First-principles data

## free-standing (100) slab of antipolar orthorhombic (Pbca) Hf0.5Zr0.5O2 with 6 cation layers, Miller indices referred to a 10.0 × 5.2 × 5.1 Å cell, alternating Hf and Zr planes, 2 O adsorbed as peroxide per 27 Å² cell on each surface
r2SCAN+rVV10 results
remark: not checked against measurements; the k-mesh can miss a band edge
electron affinity (from the bulk band edge, mean of both faces): 5.08 eV

## freestanding (100)-oriented tetragonal HfO2 (P42/nmc) thin film with a thickness of 8 cation layers, indices for (a, b, c) = (3.6, 3.6, 5.2) Å, substitutional NH on O sites, 1 per 37 Å² on each side
HSE06 on r2SCAN+rVV10 geometries results
remark: not checked against measurements; it may have no barrier to the lower form; sensitive to the arrangement of H; only metastable; the k-mesh can miss a band edge
electron affinity (from the bulk band edge, mean of both faces): 0.92 eV